First-principles data

Q: What does HSE give for the tantalum niobium hafnium carbide TaNb₂HfC₄ (P3m1)?
A: The formation energy is -0.24 eV per atom.